r²SCAN predicts that trigonal intermetallic Ti3FeCo2 (P-3m1) has a titanium 3d occupation number per atom of 2.9, an EF-referenced center of mass of the occupied Ti 3d partial DOS of -2.31 eV, an iron 3d occupation number per atom of 6.9, an EF-referenced center of mass of the occupied Fe 3d partial DOS of -1.98 eV, a cobalt 3d occupation number per atom of 7.8 and an EF-referenced center of mass of the occupied Co 3d partial DOS of -2.60 eV.
r²SCAN gives orthorhombic intermetallic La4Ni3Ru (Pmm2) a lanthanum 5d occupation number per atom of 2.3, an EF-referenced center of mass of the occupied La 5d partial DOS of -1.98 eV, a lanthanum 4f occupation number per atom of 0.2, an EF-referenced center of mass of the occupied La 4f partial DOS of -1.49 eV, a nickel 3d occupation number per atom of 8.9 and an EF-referenced center of mass of the occupied Ni 3d partial DOS of -1.80 eV.